Computed values

compound; symmetry; method; result
In2MoSbO8; Cmmm, no. 65; r2SCAN+U; "minimum molybdenum–oxygen bond distance d_min 1.89 Å; minimum antimony–oxygen bond distance d_min 1.95 Å; minimum indium–oxygen bond distance d_min 2.11 Å"
Fe6Al5Ge; P2/m, no. 10; r2SCAN meta-GGA; "minimum iron–aluminum bond distance d_min 2.57 Å; minimum iron–germanium bond distance d_min 2.58 Å"
Bi4GeS7; Cm, no. 8; r2SCAN+rVV10; "minimum germanium–sulfur bond distance d_min 2.55 Å; minimum bismuth–sulfur bond distance d_min 2.68 Å"
YSc2N3; P-3m1; r2SCAN meta-GGA; "minimum scandium–nitrogen bond distance d_min 2.29 Å; minimum yttrium–nitrogen bond distance d_min 2.38 Å"
C4A3$; I-4, no. 82; r2SCAN meta-GGA; "minimum sulfur–oxygen bond distance d_min 1.48 Å; minimum aluminum–oxygen bond distance d_min 1.73 Å; minimum calcium–oxygen bond distance d_min 2.29 Å"
aluminium niobate; P2/c, no. 13; r2SCAN meta-GGA; "minimum aluminum–oxygen bond distance d_min 1.88 Å; minimum niobium–oxygen bond distance d_min 1.90 Å"
Sr8P5F; I-4, no. 82; r2SCAN+rVV10; "minimum strontium–fluorine bond distance d_min 2.95 Å; minimum strontium–phosphorus bond distance d_min 2.97 Å"
Ba3Hf2Se7; I4/mmm, no. 139; r2SCAN+rVV10; "minimum hafnium–selenium bond distance d_min 2.59 Å; minimum barium–selenium bond distance d_min 3.20 Å"